First-principles data

Task: estimate the DFT-HSE06 result for stannite-type Cu$_2$CdSiTe$_4$ ((110)-plane biaxial strain: -2.4%).
Answer: calculated electronic band gap 1.1 eV

Q: What does DFT-r2SCAN give for Sc2Hf3Fe (P63/mmc)?
A: The density of states within about 0.4 eV of the Fermi energy is 1.346 states/eV per atom, the Hill shear modulus is 14.69 GPa, the Hill-averaged Young's modulus is 41.82 GPa, the elastic tensor component C$_{11}$ is 158.3 GPa, the elastic tensor component C$_{12}$ is 62.54 GPa and the elastic tensor component C$_{13}$ is 59.93 GPa.

Q: What does DFT-PBEsol give for Li3AsSe4 (P-43m)?
A: The K$_0$ is 27 GPa.

Q: What does DFT (LDA) give for C6H28N6S6Si2 (P-1) (remark: doubtful: the cell isn't fully relaxed)?
A: The m$_e$* is 2.12 m0.

Task: estimate the DFT-PBEsol result for cubic TiIrCoAl (F$\bar{4}$3m, no. 216).
Answer: elastic tensor component C$_{12}$ 177.1 GPa, elastic tensor component C$_{44}$ 128.4 GPa, largest local magnetic moment (spin contribution) 0.918 Bohr magnetons, Poisson's ratio from the Hill-averaged bulk and shear moduli 0.308, v$_L$ (polycrystal) 5.824 km s⁻¹ and transverse wave speed c$_T$ in a polycrystalline solid 3.070 km s⁻¹

Q: What does DFT-HSE06 give for Cs4K2SbP (P-6m2)?
A: The calculated electronic band gap is 0.7 eV.

Task: estimate the DFT-r2SCAN result for PtNi4Al5 (P4/m).
Answer: atomic volume 12 A^3/atom

Task: estimate the DFT-HSE06 result for tetragonal CrPt$_9$Cu$_2$ (P4/mmm, no. 123).
Answer: calculated electronic band gap 0.0 eV

Q: What does GW (G0W0@HSE06) give for orthorhombic MgSnO$_2$ (Imma, no. 74) (with the lattice vectors of CdSnO$_2$)?
A: The calculated direct band gap is 3.234 eV.

Task: estimate the rVV10 result for CH3N3O2S (P-1).
Answer: lowest optical phonon frequency at Γ (imaginary shown as negative) 52.44 cm⁻¹

Q: What does DFT-r2SCAN give for tetragonal Pd$_5$AuCd$_2$ (I4/mmm, no. 139)?
A: The atomic volume is 16 A^3/atom.

Q: What does r²SCAN+rVV10 give for orthorhombic PbSi$_4$C$_7$ (Amm2, no. 38)?
A: The D$_{calc}$ is 3.822 g/cc, the average nearest-neighbor distance is 1.675 Å, the cell parameter a is 5.745 Å, the b lattice parameter is 2.643 Å, the lattice parameter c is 23.10 Å and the average distance from the Pb site to its 3 nearest neighbors is 2.511 Å.